Simulation summary

Q: What does r²SCAN on r²SCAN+rVV10 geometries give for a surface Si atom (bonded to 3 N, and to As of the adsorbate; 0.3 Å below the adsorbate-free surface's top heavy atom) beside intact adsorbed AsH3 on clean β-Si₃N₄(0001) slab (at a coverage of 0.67/nm²) (remark: the surface is metastable, as it has a lower form; at best metastable, as a reacted form is lower)?
A: The initial-state Bader charge of Si (no core hole) is 2.89 e and the net Bader charge of the core-ionized silicon atom, core-hole charge included is 2.48 e.